First-principles data

When AgMg2GaSe2S2 in Pmn21 is calculated with DFT (PBEsol), the harmonic average of the effective mass of holes over crystal directions is 0.923 m_e and the E_mix (ref. AgMg2GaS4 and AgMg2GaSe4, both Pmn21) is -0.585 meV per atom. We ran PBE+D3(BJ) on a nanosheet of ordered InSe0.75S0.25 in #8 (2 layers) and found that its harmonic average of the effective mass of holes over crystal directions is 1.803 m_e. When zircon-type ScPO4 in #141 is calculated with DFT (PBE) (remark: doubtful), the harmonic average of the effective mass of holes over crystal directions is 2.490 m_e. We ran DFT (PBE) on a nanosheet of WS2 in #194 (1 layer) and found that its harmonic average of the effective mass of holes over crystal directions is 0.406 m_e. When SrHBr in #129 is calculated with WC, the harmonic average of the effective mass of holes over crystal directions is 0.714 m_e. We ran DFT (PBE) on Bi2SeS2 in #62 and found that its harmonic average of the effective mass of holes over crystal directions is 1.464 m_e. We ran DFT (PBEsol) on Mg4Si3GeN8 in #1 and found that its harmonic average of the effective mass of holes over crystal directions is 1.553 m_e. When Ti2HfSrBa2O9 in #65 is calculated with DFT (PBE) (remark: doubtful), the harmonic average of the effective mass of holes over crystal directions is 1.260 m_e. We ran rVV10 on Pb2SO in Pmc21 and found that its harmonic average of the effective mass of holes over crystal directions is 0.474 m_e. We ran revPBE+D3(BJ) on a sheet of SrH4O3 in Pmc21 (1 layer) and found that its harmonic average of the effective mass of holes over crystal directions is 1.352 m_e. When a nanosheet of MgP2SnS6 in #5 (2 layers) is calculated with rev-vdW-DF2 (remark: doubtful), the harmonic average of the effective mass of holes over crystal directions is 0.848 m_e. We ran vdW-DF-cx on ordered GeS0.5Se0.5 in #11 and found that its harmonic average of the effective mass of holes over crystal directions is 0.407 m_e. We ran DFT (PBEsol) on ordered Cs0.75K0.25F in #221 (remark: doubtful) and found that its harmonic average of the effective mass of holes over crystal directions is 1.668 m_e. We ran DFT (PBE) on InAlCdO4 in #74 (remark: doubtful) and found that its harmonic average of the effective mass of holes over crystal directions is 1.423 m_e. We ran GLLB-SC on SnZr3C4 in #215 and found that its harmonic average of the effective mass of holes over crystal directions is 1.112 m_e. When a sheet of Hf2S3Se in Cm (2 layers) is calculated with DFT-LDA, the harmonic average of the effective mass of holes over crystal directions is 0.209 m_e. When SnZnMgO4 in #74 is calculated with DFT (PBE) (remark: doubtful), the harmonic average of the effective mass of holes over crystal directions is 2.279 m_e. We ran DFT-LDA on MgCaSi2O6 in #148 (remark: doubtful) and found that its harmonic average of the effective mass of holes over crystal directions is 4.535 m_e. When InAlAg2Te4 in #5 is calculated with MS2, the harmonic average of the effective mass of holes over crystal directions is 0.241 m_e. When a nanosheet of AlCl3 in #12 (1 layer) is calculated with rev-vdW-DF2 (remark: doubtful), the harmonic average of the effective mass of holes over crystal directions is 1.970 m_e. We ran r²SCAN+D3(BJ)-ATM on Al4YLa3O12 in #229 (remark: doubtful) and found that its harmonic average of the effective mass of holes over crystal directions is 0.871 m_e. We ran PBE+D3(BJ) on Janus SnSSe in #156 and found that its harmonic average of the effective mass of holes over crystal directions is 0.688 m_e. When Cs2SiCl6 in #225 is calculated with r²SCAN+rVV10 (remark: doubtful), the harmonic average of the effective mass of holes over crystal directions is 2.310 m_e. When RuAsP in #31 is calculated with DFT-LDA, the harmonic average of the effective mass of holes over crystal directions is 0.888 m_e.